Simulation summary

| compound | symmetry | case | method | remark | result |
|---|---|---|---|---|---|
| Ca2InSn | P4/mmm, No. 123 | - | rVV10 | - | density of states within about 0.2 eV of the Fermi level 0.389 states/eV per atom |
| Ni3Zn | P4/mmm, No. 123 | - | SCAN | - | density of states within about 0.2 eV of the Fermi level 0.838 states/eV per atom; mean Fermi velocity 3.257 10⁵ m/s; spin polarisation near the Fermi level -61.34 %; largest spin moment on one atom 0.846 μB |
| ordered In0.75Ga0.25 | Pm-3m, No. 221 | - | r2SCAN | - | density of states within about 0.2 eV of the Fermi level 0.456 states/eV per atom |
| cesium hexabromotungstate(IV) | Fm-3m, No. 225 | - | SCAN | doubtful: a missing or small moment may come from starting with too little spin, or none | density of states within about 0.2 eV of the Fermi level 1.369 states/eV per atom |
| zirconium monogermanide | Cmcm, No. 63 | - | r2SCAN+SOC | - | density of states within about 0.2 eV of the Fermi level 0.328 states/eV per atom; mean Fermi velocity 4.219 10⁵ m/s |
| MgIrZn | Imma, No. 74 | - | SCAN+rVV10 | - | density of states within about 0.2 eV of the Fermi level 0.536 states/eV per atom |
| ordered Ta0.5Nb0.5As0.5P0.5 | Pmm2, No. 25 | - | PBEsol | - | density of states within about 0.2 eV of the Fermi level 0.094 states/eV per atom; shear modulus (Hill average) 112.2 GPa; Young's modulus (Hill average) 282.8 GPa; Poisson's ratio (Hill average) 0.261; longitudinal speed of sound in a polycrystal 5.984 km/s; transverse speed of sound in a polycrystal 3.404 km/s |
| La2FeZnO6 | R-3, No. 148 | at 20 gigapascals | PBEsol+SOC | - | density of states within about 0.2 eV of the Fermi level 0.509 states/eV per atom; largest spin moment on one atom 1.643 μB; largest orbital moment on one atom, in size 0.053 μB |
| L12 ZrRh3 | - | - | r2SCAN | - | density of states within about 0.2 eV of the Fermi level 0.808 states/eV per atom; mean Fermi velocity 4.698 10⁵ m/s |
| YAu2Si2 | I4/mmm, No. 139 | using the YFe2Si2 cell parameters | LDA (VWN) | - | density of states within about 0.2 eV of the Fermi level 0.217 states/eV per atom |
| CrCuTe4 | P2/m, No. 10 | - | optPBE-vdW | - | density of states within about 0.2 eV of the Fermi level 0.400 states/eV per atom; spin polarisation near the Fermi level -27.65 %; largest spin moment on one atom 2.790 μB |
| 1T-vanadium ditelluride | P-3m1, No. 164 | -1.5% (0001) biaxial strain | r2SCAN+rVV10 | - | density of states within about 0.2 eV of the Fermi level 0.683 states/eV per atom; mean Fermi velocity 2.349 10⁵ m/s; spin polarisation near the Fermi level 74.20 %; largest spin moment on one atom 1.565 μB |